Calculated properties

[HSE06@PBE] aluminum gallium selenide AlGa₅Se₆, freestanding sheet: calculated widest gap near the Fermi level = 2.701 eV, calculated gap between filled and empty levels = 2.701 eV
[DFT-PBEsol] NaLiBaCa₅N₂ (space group Amm2): mean distance from Ca to its 2 nearest neighbours = 2.376 Å